stannite copper cadmium germanium selenide, +1.2% [110] uniaxial strain by MACE-MPA-0 (machine-learned potential) → E(ε) − E(0) 0.638 meV/atom, uniaxial stress (+ tensile, − compressive) 0.711 GPa
NbVRh6 (P-6m2, No. 187), lattice fixed to that of NbVNi6 by hybrid DFT (HSE06) → computed E_gap 0.0 eV
Hf3GeO8 (Cmmm, No. 65) by DFT (r2SCAN) (remark: doubtful) → directional harmonic mean hole mass ⟨1/mh*⟩⁻¹ 0.865 mₑ
BeSc2SiN4 (I-42m, No. 121) by hybrid DFT (HSE06) → average volume per atom 11 Å³/atom
URuSb2 (P4/nmm, No. 129) by DFT-PBEsol → magnetic moment 0.3 μ_B/atom
MnFe2Ni8 (C2/m, No. 12), +3.6% strain along [100], no Poisson relaxation by PET-OMat-S (machine-learned potential) → E(ε) − E(0) 12.30 meV/atom, uniaxial stress (+ tensile, − compressive) 9.293 GPa
CdSr2RhO5 (Immm) by DFT (LDA) → density of states within about 0.2 eV of the Fermi energy 0.314 states/eV per atom
NdS3 (Cmcm, No. 63) by PET-OMat-S (machine-learned potential) (remark: doubtful: it includes the strain energy of another functional's geometry) → heat of formation -1.1 eV atom⁻¹
VMo3Au2 (P1, No. 1) by DFT (r2SCAN) → average volume per atom 16 Å³/atom
LaNiRhSn2 (P4/nmm, No. 129) by vdW-DF (remark: doubtful: it includes the strain energy of another functional's geometry) → heat of formation -0.5 eV atom⁻¹
MnTeS2 (R-3m, No. 166), under biaxial strain of -2% in the (0001) plane by CHGNet 0.3.0 (machine-learned potential) → E(ε) − E(0) 2.718 meV/atom, average in-plane stress (tensile positive) -1.136 GPa
C8H6O4 (P-1, No. 2), 4 GPa by r2SCAN+D3(BJ) → computed E_gap 2.7 eV
HfTa2Ge2 (P4/mbm, No. 127), -1% [110] uniaxial strain by PET-OMat-S (machine-learned potential) → E(ε) − E(0) 1.307 meV/atom, uniaxial stress (+ tensile, − compressive) -2.325 GPa
ordered KSbTe0.5Se1.5 (P1, No. 1) by PET-OMat-S+D3(BJ) (machine-learned potential) (remark: without LO-TO splitting) → highest phonon wavenumber at q = 0 (without LO–TO splitting) 210 cm^-1
USn (R-3m, No. 166), +0.8% [0001] uniaxial strain by WC → magnetic moment 1.0 μ_B/atom
BaRu2Ga5 (Immm, No. 71) by DFT-PBEsol → average volume per atom 19 Å³/atom
MnFeNi2 (Pmmm, No. 47), +3% strain along [001], no Poisson relaxation by MEAM (force field) (remark: not the ground state) → E(ε) − E(0) 7.998 meV/atom, uniaxial stress (+ tensile, − compressive) 6.997 GPa
AgIn6Sb (P4/mmm, No. 123) by hybrid DFT (HSE06) → density of states within about 0.2 eV of the Fermi energy 0.415 states/eV per atom
C20H16Br2 (P-1, No. 2), under biaxial strain of -1.5% in the (001) plane by r2SCAN+rVV10 → conduction-band effective mass 1.42 mₑ
Ga3Al3Sb2PAs3 (Cm, No. 8), -3% [100] uniaxial strain by SCAN → directional harmonic mean hole mass ⟨1/mh*⟩⁻¹ 0.167 mₑ
AtBr2Cl (Cmc21) by r2SCAN+D3(BJ) → heat of formation -0.5 eV atom⁻¹
NbNi2Al8 (Immm, No. 71), +4.5% equibiaxial strain in (100), other strain components zero by DFT-PBEsol (remark: doubtful: the average over energy may be far from the value at the Fermi level itself, and can even change the other way) → density of states within about 0.4 eV of the Fermi energy 0.335 states/eV per atom
Ba5Si (P4/mmm, No. 123) by PET-OMat-S (machine-learned potential) → bulk modulus B0 11 GPa
Sn2PtTe6 (P-3m1) by vdW-DF-C09 → heat of formation -0.2 eV atom⁻¹
NbMo2Mn6Si3 (C2/m, No. 12) by DFT (r2SCAN) → heat of formation -0.1 eV atom⁻¹
C4H12Cl2CoN20 (P4nc, No. 104), 16 GPa by DFT-PBEsol → magnetic moment 0.0 μ_B/atom
Mg2HgS2Te (Cm) by DFT-PBEsol → bulk modulus B0 50 GPa
CaNiO2 (P4/mmm, No. 123) by hybrid DFT (HSE06) → magnetic moment 0.0 μ_B/atom
Hf5SnSi2 (I4/mcm, No. 140) by PET-OMat-S (machine-learned potential) → heat of formation -0.6 eV atom⁻¹
ScTe (P63/mmc) by HISS → computed E_gap 0.0 eV
β-cristobalite SiO2 (I-42d), +2.25% shear strain between [100] and [001] by DFT (LDA) → conduction-band effective mass 1.33 mₑ [lab value: SiO2 (amorphous): electron mass 0.5 m_e (film, tunnelling effective mass, thermally grown thin oxide, Fowler-Nordheim tunnelling)]
GaAl4NAs4 (Imm2, No. 44) by DFT-PBEsol → density of states within about 0.2 eV of the Fermi energy 0.022 states/eV per atom